Calculations on an O atom (bonded to 1 In and 2 Ga at 1.85 to 2.28 Å) in a-In-Ga-O (cation ratio In:Ga = 1:2) (no defects, quench #1) with LAK on r²SCAN geometries (remark: such values missed their lab check; a learned potential made the glass) yield a nuclear quadrupole coupling constant C_Q of ¹⁷O of 4.15 MHz. Calculations on the reaction CHC(O)CF2O* → CHC(CF2)O* + O* on Cu(111) with optB88-vdW//rev-vdW-DF2 (remark: not checked against measurements) yield a ΔE of reaction with adsorbates at infinite separation of 1.30 eV.